When Y substituting for Zr in ZrVB4 [P6/mmm] (1 in 4) is calculated with WC, the density of states within about 0.4 eV of the Fermi level is 0.294 states/eV per atom.
When A15 IrV3 [Pm-3n] is calculated with r2SCAN+rVV10, the density of states within about 0.4 eV of the Fermi level is 0.728 states/eV per atom.
When the In_Sn defect in SnPd5P [P4/mmm] (1 out of 4) is calculated with r²SCAN, the density of states within about 0.4 eV of the Fermi level is 0.345 states/eV per atom.
When Al2InLa9 [P4/mmm] is calculated with vdW-DF-cx, the density of states within about 0.4 eV of the Fermi level is 1.260 states/eV per atom.
When the Si_Al defect in AlAg5 [Pmmn] (1 out of 4) is calculated with GGA-PBEsol, the density of states within about 0.4 eV of the Fermi level is 0.291 states/eV per atom.
We ran vdW-DF-cx on C substituting for Sn in α-Sn [Fd-3m] (1 in 32) and found that its density of states within about 0.4 eV of the Fermi level is 0.122 states/eV per atom.
We ran r²SCAN on In3Bi3SeS7 [Cm] and found that its density of states within about 0.4 eV of the Fermi level is 0.231 states/eV per atom and its energy of mixing from In3Bi3Se8 and In3Bi3S8 in the R-3m structure is 1.863 meV/atom.
When a neutral La vacancy (next to 2 Pt, 1 S and 3 Se) in La6PtSe3S2 [P-1] (36-atom cell) is calculated with HSE06, the density of states within about 0.4 eV of the Fermi level is 0.459 states/eV per atom.